Computed values

Task: estimate the PBE0 result for ScAgTe2 (P-3m1).
Answer: calculated minimum direct band gap 2.359 eV